Computed values

PET-OMAD-S (machine-learned potential) predicts that Mg2H4MoWO10 [P1, No. 1] has a compression modulus of 55 GPa.
DFT-LDA gives a neutral As vacancy (site 1 of 4) in Al3As2Sb [P3m1] (36-atom cell) (remark: doubtful) a net spin magnetic moment per cell of 0.249 μ_B and a max. atomic spin moment ms of 0.061 μ_B.
r2SCAN+D3(BJ) predicts that Se2S [C2, No. 5] (remark: doubtful: it includes the strain energy of another functional's geometry) has a mixing energy relative to S and Se in the P3121 structure of 27.29 meV/atom.
As measured, Al0.5In0.5N (alloy, wurtzite, P63mc) has an optical gap of 2.56 eV (film, sputtered on sapphire, degenerate n-type 10^20-10^21 cm-3, Burstein-Moss shifted). LAK gives an oxygen dopant on a nitrogen site (next to 3 Al and 1 In) in InAlN2 [P3m1, No. 156] (1 out of 18) a calculated width of the largest electronic gap close to EF of 1.323 eV and a calculated energy separation between the highest filled and lowest empty states of 0.000 eV.
CHGNet 0.3.0 (machine-learned potential) predicts that a (11-20) slab of FeCo3 [P-6m2, No. 187] (3.7 Å slab) has a surface energy of 1.83 J/m².
Experiment gives AlAs (F-43m) an ionisation energy of 6 eV. RPBE predicts that a (110) slab of B3 AlAs (16.2 Å slab) has an ionization energy of 5.12 eV.
DFT (PBEsol) gives VTaC2 [P4/mmm, No. 123] a calculated bandgap of 0.00 eV.
DFT (PBE) gives a (11-20) slab of RbLuSe2 [R-3m, No. 166] (8.3 Å slab) an ionization energy of 4.44 eV.